First-principles data

Calculations on an ordered monolayer of the thiol C12H26S (R-SH → RS* + ½ H2, R = dodecyl) on clean iridium (111) surface (1-molecule cell, 5.24 molecules/nm²) with rev-vdW-DF2 (remark: not checked against measurements; a thicker slab probably binds a little more strongly) yield an energy change per molecule on reaction of the gas with the uncoated surface (negative if energy is released) of -2.51 eV and a reaction energy per unit area relative to the uncoated surface and gas-phase molecules (negative = favorable) of -13.2 eV/nm².
Calculations on the second transition state in the aqueous cleavage of the Ge-H bond of GeH2(GeH3)-H (a cluster model of germanium) by OH⁻ (3 further explicit waters, etchant at 1 mol/L, direct path with no adduct; at this point: H transfer) with B3LYP-D4/C-PCM yield a Ge–H_LG distance (LG: leaving group) of 3.341 Å and an imag. freq. (abs. value) of 1285 cm⁻¹.